DFT results

According to r2SCAN+rVV10, CsAuPSeS2 (space group C2/m) (remark: without LO-TO splitting) has a highest optical phonon frequency at Γ of 535 1/cm.

According to r²SCAN, Sr2Ru7O18 (strontium ruthenium oxide) (space group P-1) (remark: without LO-TO splitting) has a highest optical phonon frequency at Γ of 767 1/cm.

According to r²SCAN, Ba2YbBiO6 (barium ytterbium bismuth oxide) (space group R-3) (remark: without LO-TO splitting) has a highest optical phonon frequency at Γ of 676 1/cm.

At the r2SCAN+U level, TmFeO3 (thulium iron oxide) (space group Pnma) (remark: without LO-TO splitting) shows a highest optical phonon frequency at Γ of 655 1/cm.

At the r2SCAN+rVV10 level, Bi2S3 (space group C2/m) (remark: without LO-TO splitting) shows a highest optical phonon frequency at Γ of 292 1/cm.

At the r²SCAN level, CaScIrO6 (space group P-31c) (remark: without LO-TO splitting) shows a highest optical phonon frequency at Γ of 735 1/cm.

At the r²SCAN level, Ba2IrO4 (barium iridium oxide) (space group I4/mmm) (remark: has imaginary modes; without LO-TO splitting) shows a highest optical phonon frequency at Γ of 549 1/cm.

According to r2SCAN+U, BaSrMnO4 (barium strontium manganese oxide) (space group I4mm) (remark: without LO-TO splitting) has a highest optical phonon frequency at Γ of 520 1/cm.

According to r²SCAN, BaPdF5 (space group P-1) (remark: without LO-TO splitting) has a highest optical phonon frequency at Γ of 600 1/cm.

At the r²SCAN level, LaCoGe2 (lanthanum cobalt germanide) (space group Cmcm) (remark: without LO-TO splitting) shows a highest optical phonon frequency at Γ of 269 1/cm.

According to r²SCAN, TmAl3 intermetallic (space group Pm-3m) (remark: without LO-TO splitting) has a highest optical phonon frequency at Γ of 290 1/cm.

According to r²SCAN, KLiPO3F·H2O (space group P2_1/c) (remark: without LO-TO splitting) has a highest optical phonon frequency at Γ of 3462 1/cm.

At the r²SCAN level, SrSn2F6 (strontium tin fluoride) (space group C2/c) (remark: has imaginary modes; without LO-TO splitting) shows a highest optical phonon frequency at Γ of 468 1/cm.

At the r2SCAN+U+rVV10 level, WOI3 (space group P4_2/mnm) (remark: without LO-TO splitting) shows a highest optical phonon frequency at Γ of 485 1/cm.

According to r2SCAN+rVV10, La3AsS6 (space group Cmc2_1) (remark: without LO-TO splitting) has a highest optical phonon frequency at Γ of 356 1/cm.

At the r²SCAN level, HfOSe (space group P2_13) (remark: without LO-TO splitting) shows a highest optical phonon frequency at Γ of 537 1/cm.